Simulation summary

Calculations on BaSnN₃ [#221] with PBE yield a density of states within about 0.2 eV of the Fermi energy of 1.202 states/eV per atom.

With PBEsol, we obtain for HfZrPt₄ [#216] a density of states within about 0.2 eV of the Fermi energy of 0.593 states/eV per atom.

Calculations on HfTi₃VN₅ [#160] with PBEsol yield a density of states within about 0.2 eV of the Fermi energy of 0.486 states/eV per atom.

Calculations on Au₃Cu₃Sn₂ [#187] (+2% equibiaxial strain in (0001), other strain components zero) with r2SCAN+SOC yield a density of states within about 0.2 eV of the Fermi energy of 0.269 states/eV per atom.